Calculated properties

When the gas-phase proton-transfer reaction MoCl4F + HF → MoCl3F2 + HCl is calculated with transition-state theory with Eckart tunneling on ωB97M-V//ωB97X-D3(BJ) (remark: this method missed its lab check on rates), the base-10 logarithm of the high-pressure-limit probability of reaction per collision at 100 °C is -5.6, the base-10 logarithm of the high-pressure-limit probability of reaction per collision at 200 °C is -5.2, the base-10 logarithm of the high-pressure-limit probability of reaction per collision at 300 °C is -5.0 and the base-10 logarithm of the high-pressure-limit probability of reaction per collision at 400 °C is -4.8. When an O atom (bonded to 3 In; 2.65 Å from the defect) at an O vacancy with one H 3.8 Å away (charge -1; as H on metal; the missing O was bonded to 3 In; the metals nearest to the vacant site are In at 1.8 Å, In at 1.9 Å, In at 2.2 Å, In at 3.5 Å and In at 3.5 Å) in amorphous In2O3 is calculated with HSE06 on r2SCAN geometries (remark: such values missed their lab check; a learned potential made the glass; it may ionize in a larger cell; metals trap two of the electrons, and in HSE06 such forms are almost never as stable as charge +1), the nuclear quadrupole coupling constant C_Q of ¹⁷O is 4.03 MHz. We ran ωB97M-V/SMD//B3LYP-D4 on the aqueous cleavage of the Si-N bond of Si(NH2)(OH)2-NH2 (a cluster model of silicon nitride) by the HO2⁻ anion with its O-O bond intact (3 additional explicit water molecules, 1 M etchant, associative mechanism) (remark: this method missed its lab check) and found that its product complex (PC) electronic energy relative to infinitely separated reactants is -94.0 kJ mol⁻¹. When a Sn atom (in C2H8NOSn; bonded to O and N, and to 3 O of the surface) of the adsorbed product of the step (O)2Sn(NMe2)2* + H2O → (O)2Sn(NMe2)(OH)* + HNMe2 (earlier: Sn(NMe2)4 binds at O-H and loses NMe2 as HNMe2, then the grafted group loses NMe2 as HNMe2 to another O-H) on hydroxylated rutile SnO2(110) with 4.7 terminal and 4.7 bridging OH per nm² (at a coverage of 0.78/nm²) is calculated with r2SCAN+rVV10 (remark: one NMe2 had taken a further hydrogen beforehand, which the equation doesn't show; the product may have lower forms), the Sn-O bond distance is 1.97 Å, the Sn-N bond distance is 2.23 Å, the minimum adsorbate–substrate bond length d(Sn–O) is 1.94 Å, the maximum bond length r_max(Sn–O_surf) is 2.15 Å and the height h above the top non-H atom of the adsorbate-free slab is 0.7 Å. When I bound to the N vacancy in AlTiN2 (space group I41/amd, No. 141) (I, neighbours 3×Al, 3×Ti, 10×N, cost of the vacancy included, I extracted from HI liberating H2, removed N returned to the pure element) is calculated with PBEsol on rescaled r2SCAN geometries (remark: not checked against measurements; the small cell strains the trapped impurity, raising its energy), the solution energy without ZPE correction is 11.80 eV and the solution energy including r2SCAN zero-point energy is 11.84 eV. When a hafnium–calcium defect pair (HfAl–CaAl) in wurtzite aluminum nitride (global-minimum configuration found for each charge state) is calculated with HSE06 hybrid DFT (remark: its two charges lie on unlike sites or axes; not checked against measurements), the transition level ε(+1/0) measured from the VBM is 0.61 eV, the linear pressure coefficient of ε(+1/0) − E_VBM is 2 meV/GPa and the pressure derivative of the (+1/0) level depth below the conduction-band minimum is 41 meV/GPa. When one impact of a neutral 25 eV Ar atom on OH-covered α-Al2O3(0001), 15.3 bridging OH per nm² (normally incident, aim offset 0.1 Å from the highest Al atom, line passing H (0.8 Å above the top) at 1.63 Å and H (0.8 Å above the top) at 1.67 Å, slab 0 K, depth origin at the host's highest atom, increasing downward, negative above) is calculated with r2SCAN molecular dynamics (remark: the total energy wasn't well conserved; one trajectory, not a mean), the kinetic energy of the projectile at t = 1.2 fs is 25.04 eV, the kinetic energy of the projectile at t = 7.1 fs is 24.95 eV, the kinetic energy of the projectile at t = 13 fs is 24.01 eV, the kinetic energy of the projectile at t = 19 fs is 19.79 eV, the kinetic energy of the projectile at t = 27 fs is 7.71 eV and the kinetic energy of the projectile at t = 30 fs is 3.29 eV. When a Ga vacancy near the interface of Al2SiO5 on GaN(0001) (0.8 Å into the GaN from interface 1, the Ga face, (0001), of GaN against Al2SiO5, at a site bonded to 3 N + 1 O) is calculated with r2SCAN meta-GGA (remark: one site in one model; shallow levels aren't counted; the defect moves or rebonds away from this site; includes a wider rearrangement of the stack), the equilibrium charge state with EF = E_VBM of GaN is 3 e and the equilibrium charge state with EF at the conduction band edge of GaN is -3 e. When the surface step MoO2I2* + Al* → MoO2I* + AlI* on the (111) face of molybdenum is calculated with harmonic transition-state theory on rev-vdW-DF2 (remark: this method missed its lab check on barriers; a pose with a barely broken bond is lower; the barrier may be far too high, as the path may not begin at the reactant's lowest pose), the log10 of the reverse rate coefficient in s⁻¹ per surface site at 300 °C, for unit coverages of the reacting species is 8.4. When an O atom (neighbours Zn at 1.89 Å (which has 4 O), In at 2.19 Å (6 O), In at 2.21 Å (5 O), In at 2.27 Å (5 O); 3.0 Å from the defect) at an O vacancy (charge 0; the missing O was bonded to 3 In and 1 Zn; nearest metals In at 2.0 Å, In at 2.1 Å, Zn at 2.5 Å, In at 2.7 Å and Zn at 2.9 Å) in a-InGaZnO (In:Ga:Zn = 3:1:1) (broadening of 1 eV, energy axis shifted so the ZnO peak matches experiment) is calculated with r2SCAN with half a core hole (remark: such values missed their lab check; a learned potential made the glass; it may ionize in a larger cell), the photon energy at which the O K-edge absorption cross section first reaches 0.25 Mb is 530.91 eV, the center of mass of the O K-edge XAS spectrum between 528 and 548 eV is 537.87 eV, the X-ray absorption peak energy Ep (O K edge, 1st of 2 peaks) is 535.4 eV and the O K-edge XAS peak position (peak 2 of 2) is 538.4 eV. When antipolar orthorhombic (Pbca) Hf0.5Zr0.5O2 with Al on 3.12% of the cation sites and P on 3.12% of the cation sites (stress-free, one quasi-random Hf15Zr15AlPO64 cell) is calculated with DFT-LDA (remark: not checked against measurements), the total energy difference with respect to the polar Pca2_1 polymorph is -1.1 meV per formula unit. When the band of the O-H stretch of weakly hydrogen-bonded OH bonded to two Hf (the lower in wavenumber of 2 such; one mode per cell) at the reacting site after the step O-H* + (O)2HfCl2* → (O)3HfCl* + HCl (earlier: HfCl4 binds at O-H and loses Cl as HCl, then the grafted group loses Cl as HCl to another O-H; one surface proton had also moved) on hydroxylated monoclinic HfO2(001) (bridging OH density 7.6 nm⁻²) (A_cell = 1.1 nm²) is calculated with rev-vdW-DF2 (remark: such values missed their lab check in r2SCAN+rVV10; the product may have lower forms), the harmonic frequency is 3526 1/cm. We ran PW6B95-D3(BJ)//ωB97X-D3(BJ) on the reactant complex of the gas-phase ligand exchange Ti(CH3)CpCl2 + Al(CH3)3 → Ti(CH3)2CpCl + Al(CH3)2Cl (multiplicity = 1) (remark: not checked against measurements) and found that its ΔH_298 with respect to the isolated reactants is -44.3 kJ mol⁻¹. When a hydrogen–calcium defect pair (H_i–Ca_Ga) in beta-gallium oxide (Ga site type: 6 × O at mean 2.00 Å, spin polarization 1 μB at q = +1 and 0 μB at q = 0) is calculated with DD-r2SCAN (remark: the carrier changes its orbital on the way; the host also self-traps holes; from an extrapolated curve; such barriers missed their lab check, and real ones can be far lower), the classical h⁺ capture barrier (CCD curve crossing, q_initial = 0) is 0.00 eV. When a top Mg atom (originally bonded to 5 Cl) carrying 2 CH3COO (the surface has 2 Cl fewer) on MgCl2 (10-14) (A = 1.56 nm² per surface cell) is calculated with r2SCAN+rVV10, the Bader partial charge on the magnesium atom is 1.75 e, the sum of the Bader charges of the ligands is -1.81 e, the outward shift of the Mg atom is 0.30 Å, the smallest bond length linking the magnesium atom to the surface is 2.39 Å and the number of bonds still linking the Mg atom to the surface is 3. When F bound to the Si vacancy in iridium monosilicide (space group Pnma, No. 62) (relative to the defect-free crystal, F adjacent to 4 Ir, HF as F source and H2 as by-product, pure Si as reservoir for the removed Si) is calculated with PBEsol on rescaled r2SCAN geometries (remark: not checked against measurements), the solution energy without ZPE correction is 5.00 eV and the solution energy including r2SCAN zero-point energy is 4.93 eV. We ran r2SCAN meta-GGA on an O atom (bonded to 2 Ga and 1 Zn; 3.86 Å from the defect) at an O vacancy with one H 2.5 Å away (charge -1; as H on metal; the missing O was bonded to 2 In, 1 Ga and 1 Zn; the metals nearest to the vacant site are In at 1.8 Å, In at 1.9 Å, Ga at 2.3 Å, Zn at 2.5 Å and Zn at 3.7 Å) in a-InGaZnO (In:Ga:Zn = 1:3:2) (remark: not checked against measurements; a learned potential made the glass; metals trap two of the electrons, and in HSE06 such forms are almost never as stable as charge +1; without the cell's charged background, about 0.2 eV higher per unit of positive charge; with the core hole its sign may differ) and found that its initial-state chemical shift of the O 1s binding energy from its mean in the defect-free film is -0.34 eV and its initial-state O 1s core-level binding energy shift relative to the same atom in the defect-free structure is 0.01 eV. We ran r2SCAN meta-GGA on N bound to the Al vacancy in niobium trialuminide (space group I4/mmm, No. 139) (minimum-energy V_Al site, local environment of N: 3 Al, 2 Nb) (remark: rough, from a coarse k-mesh) and found that its relaxation volume is 2.4 Å^3. We ran ωB97M-V/SMD//B3LYP-D4 on Ge–Ge scission by F⁻ in aqueous media (germanium modeled as the GeH2(GeH3)–GeH3 cluster) (no further explicit solvent waters, etchant at 1 M, direct pathway, no adduct) (remark: this method missed its lab check; no saddle was found, so a constrained structure stands in for it; with so few waters the separated reactants lie too high, so the etchant seems too reactive) and found that its Gibbs energy of the transition state relative to the separated reactants (Ge-F forms and Ge-Ge breaks, 25 °C) is 59.2 kJ/mol. We ran PBEsol on HSE06 geometries on Ga on P's site in zinc-blende InP (space group F-43m) (charge 0, spin 1, about C3v symmetry, nucleus: In with 4 P at 2.56 Å, 4.92 Å from the atom with the most spin, mean of 3 alike) (remark: the ground state is unsure) and found that its Voronoi atomic spin population ρ is -0.001 electrons. We ran r2SCAN ΔSCF on r2SCAN+rVV10 geometries on a C atom (in C8H11O2Si; bonded to H and 2 C; one of 5 alike) of the adsorbed product of the step N-H* + SiPh(OMe)3 → N-SiPh(OMe)2* + MeOH on β-Si3N4 (0001) facet functionalized with NH2 at 6.0/nm² and NH at 6.0/nm² (at a coverage of 0.67/nm²) (remark: not checked against measurements; the product may have lower forms) and found that its core-level C 1s binding-energy shift (relative to C bonded to H and 2 C in gaseous SiPh(OMe)3, a mean over 2 such atoms) is -1.12 eV, its initial-state part of the C 1s shift (relative to C bonded to H and 2 C in gaseous SiPh(OMe)3, a mean over 2 such atoms) is -0.29 eV and its final-state (screening) part of the C 1s shift (relative to C bonded to H and 2 C in gaseous SiPh(OMe)3, a mean over 2 such atoms) is -0.83 eV. We ran RPBE on r2SCAN geometries on vacancy-mediated lanthanum diffusion in purple plague (space group Fm-3m, No. 225) (substitutional on the Al site, paired with V_Al) (remark: the same calculation in r2SCAN missed its lab check; an upper bound) and found that its activation energy for diffusion with a frozen-in vacancy concentration is -0.41 eV. When SiH3N(CH3)2/Si-terminated TaSi2(10-12) with an Cl precoverage of 7.9 nm⁻² (lateral cell area: 1.53 nm²) is calculated with rev-vdW-DF2 (remark: this method missed its lab check on clean surfaces; the surface itself rearranges; the layer rearranges into a higher form than its reference, and a lower one may exist; an adsorbed state may be short-lived; it may split as it lands; the layer has a lower arrangement that the search missed; may include a further rebuilding of the surface), the E_ads (negative if bound) is -0.66 eV and the change in E_ads with respect to the pristine surface (positive = less strongly bound) is 0.99 eV. We ran HSE06 on r2SCAN geometries on an O atom (bonded to 2 In and 2 Zn; 2.99 Å from the defect) at an O vacancy holding one H (charge -1; as H on metal; the missing O was bonded to 1 In and 3 Zn; nearest metals Zn at 2.2 Å, Zn at 2.2 Å, Zn at 2.2 Å, In at 2.3 Å and Zn at 2.7 Å) in amorphous In-Zn oxide (In:Zn = 1:1) (remark: such values missed their lab check; a learned potential made the glass; it may ionize in a larger cell; metals trap two of the electrons, and in HSE06 such forms are almost never as stable as charge +1) and found that its nuclear quadrupole coupling constant C_Q of ¹⁷O is 0.81 MHz.